With DFT-r2SCAN, we obtain for tetragonal SnNi$_9$Hf$_2$ (#123) a Hf–Ni nearest-neighbor distance of 2.60 Å, a smallest nickel–nickel separation d$_{min}$ of 2.60 Å and a Ni–Sn nearest-neighbor distance of 2.61 Å.